At the PBEsol level, titanium tantalum niobium carbide (TiTa4NbC6) (#156) shows a mean atomic volume of 10.8 Å³/atom.
At the PBE level, ScInAl2N4 (I-4) (-1% biaxial strain in the (001) plane) (remark: without LO-TO splitting) shows a highest optical phonon frequency at Γ of 667 cm^-1.